Calculated properties

According to transition-state theory on rev-vdW-DF2//r²SCAN+rVV10 (no better than guessing on published processes), the initial uptake of MoO2Cl2 after the inhibitor butylphosphonic acid (100 Pa; a full layer wherever it stays) on bare Mo(110) versus amorphous Ta2O5 with 4.7 OH per nm² (precursor at 10 Pa) (remark: this method missed its lab check on sticking probabilities; first steps on ideal surfaces, not a film's selectivity; one patch of a glass that a learned potential made; the slab has a lower form; this approach missed its lab check on selectivity) has a log10 of the uptake selectivity for Mo(110) over Ta2O5 (ratio of rates) at 250 °C of -16.3.